| formula | symmetry | system | method | calculated band gap [eV] |
|---|---|---|---|---|
| VCu2 | - | thin (101)-oriented layer, roughly 10 Å in thickness, a {331} face of the cubic parent, outermost copper substituted with nickel | DFT-r2SCAN | 0.0 |
| YHBrI | P63mc | - | HSE06+D3 | 4.1 |
| Au3SbBi2 (100) surface | Cmcm | film thickness 20.4 Å | DFT-HSE06 | 0.0 |
| RhPt2Ga2 (10-10) surface | P-3m1 | film thickness 10.7 Å | DFT-HSE06 | 0.0 |